First-principles data

Within DFT (PBE), monoclinic Al3Ga3As2Sb4 (Pm, no. 6) (1 + 1 superlattice) is found to have a mean Ga–neighbor distance (4 nearest neighbors) of 2.633 Å and a mean Al–neighbor distance (4 nearest neighbors) of 2.629 Å.

Within DFT (PBE), a 2D form of molybdenum(IV) sulfide (MoS2) (two layers, turned 180°, S over a hollow) is found to have a conduction band minimum below the vacuum level of 4.2 eV.

Within DFT (PBEsol), CoPtNi4Cu2 (P3m1) (2 + 2 superlattice) is found to have a formation enthalpy of 0.1 eV/atom.

A 2D form of cobalt dibromide (CoBr2) was studied in HSEsol (remark: doubtful: the run may have ended in a false, metastable or unconverged electronic or spin state), where its computed bandgap energy equals 3.2 eV.

Within PET-OMat-S (machine-learned potential), orthorhombic TaCrP2 (Imm2, no. 44) is found to have a bulk modulus K of 159 GPa.

Within rev-vdW-DF2, trigonal MoVTeSSe2 (P3m1, no. 156) (2 + 2 superlattice) is found to have an electronic DOS in a window of about ±0.4 eV centered on the Fermi energy of 0.395 states/eV per atom, a spin polarisation near the Fermi level of -22.22 % and a highest spin magnetic moment among all atomic sites of 0.790 μB.

rhombohedral CoNiSi2Ge2 (R-3m, no. 166) (2 + 2 superlattice) was studied in MACE-MPA-0 (machine-learned potential), where its formation enthalpy equals -0.3 eV/atom.

ideal β-cristobalite germanium oxide (Fd-3m, no. 227) was studied in DFT (r2SCAN), where its mass density equals 2.788 g/cm³, its avg. NN distance rNN equals 1.717 Å, its lattice parameter a equals 7.929 Å and its mean Ge–neighbor distance (4 nearest neighbors) equals 1.717 Å. When GeO2 (phase not stated) is measured, the density is 4.25 g/cm³.

rhombohedral LaYCF (R-3m, no. 166) (2 + 2 superlattice) was studied in DFT (PBEsol), where its formation enthalpy equals -1.6 eV/atom.

monoclinic Co2AgZn (C2/m, no. 12) was studied in DFT (LDA), where its mass density equals 9.915 g/cm³, its avg. NN distance rNN equals 2.482 Å, its lattice parameter a equals 8.658 Å, its unit-cell edge length b equals 2.621 Å, its cell length c equals 4.389 Å and its ∠(a, c) of the conventional cell equals 101.7 deg.

Within DFT (LDA), a 2D form of nickel dibromide (NiBr2) is found to have a conduction band minimum below the vacuum level of 5.5 eV.

tetragonal CoNiCu2Al4 (P4/mmm, no. 123) (1 + 1 superlattice) was studied in PET-OMat-S (machine-learned potential), where its V/N equals 13 Å3/atom.

Within DFT (PBE), CdHgS2 (P3m1) (1 + 1 superlattice) is found to have a computed bandgap energy of 0.2 eV.

Within DFT (LDA), a 2D form of tungsten(IV) selenide (WSe2) is found to have an IP of 5.4 eV.

tetragonal TiSnO4 (I-4m2, no. 119) (1 + 1 superlattice) was studied in DFT (PBEsol), where its V/N equals 13 Å3/atom.

rhombohedral bismuth iron oxide (R3c, no. 161) was studied in DFT (r2SCAN) (remark: not the ground state), where its computed bandgap energy equals 0.3 eV.

Within DFT (LDA), trigonal Zr4C2SeS (P-3m1, no. 164) (2 + 2 superlattice) is found to have a formation enthalpy of -1.5 eV/atom.

A 2D form of Y2Te2Se (two layers, parallel, Te over Y) was studied in r2SCAN+D3(BJ)-ATM, where its computed bandgap energy equals 1.2 eV.

rock salt barium monoselenide was studied in DFT (PBEsol), where its mass density equals 5.058 g/cm³, its avg. NN distance rNN equals 3.287 Å, its lattice parameter a equals 6.574 Å and its mean Se–neighbor distance (6 nearest neighbors) equals 3.287 Å. Experiment gives it a density of 5.02 g/cm³ (cubic, 298 K) and a = 6.6 Å (cubic, 298 K).

Within rev-vdW-DF2, trigonal ordered ZnTe0.5Se0.5 (P3m1, no. 156) is found to have a computed bandgap energy of 0.4 eV. Experiment gives ZnTe0.5Se0.5 (alloy, F-43m) a band gap of 2.3 eV.

Within PBE+D3(BJ), a sheet of MgI2 (two layers, turned 180°, I over I) is found to have a conduction band minimum below the vacuum level of 2.8 eV.

Within DFT (PBE), orthorhombic Cs2LiBi (Cmcm, no. 63) is found to have a formation enthalpy of -0.4 eV/atom.

Fe2CoRhN (P4/mmm) (2 + 2 superlattice) was studied in DFT (PBE), where its V/N equals 11 Å3/atom.

Within DFT (PBEsol), hexagonal Ti4Al2CN (P-6m2, no. 187) (2 + 2 superlattice) is found to have an electronic DOS in a window of about ±0.4 eV centered on the Fermi energy of 0.441 states/eV per atom.